With PET-OMAD-S (machine-learned potential), we obtain for CdI2-type silicon disulfide (remark: doubtful: it includes the strain energy of another functional's geometry) an energy difference ΔE with respect to the Ibam phase of 14.20 meV atom⁻¹.
With DFT-LDA, we obtain for silicon diselenide in P-3m1, no. 164 an energy difference ΔE with respect to the Ibam phase of -0.410 meV atom⁻¹.
Calculations on beryllium chloride in Fm-3m, no. 225 with PBE+D3 yield an energy difference ΔE with respect to the Ibam phase of 1092 meV atom⁻¹.